Simulation summary

Cu-on-Cu(111) thermal ALD, [Cu(Me-amd)]2 pulse then N₂O pulse, doses: 10 Pa for 2 s then 100 Pa for 10 s, with 5 s purges, Me-amd: N,N'-dimethylacetamidinate by a mean-field microkinetic model on rev-vdW-DF2 (worse than guessing on published processes) (remark: this model missed its lab check; the precursor already loosens a ligand as it lands; the model has no sink for the precursor's carbon, so any that stays limits growth; saturation is unsure, as dense layers rebuild the surface; unlimited, CVD-like growth from an endless supply of gas) -> net growth per cycle (GPC) of Cu at 300 °C 23000 atoms/nm²